First-principles data

According to MS-PBEl, Ga5P3Sb2 (space group R3m) (+3% biaxial strain in (11-20), no Poisson relaxation) has a calculated Eg of 0.00 eV.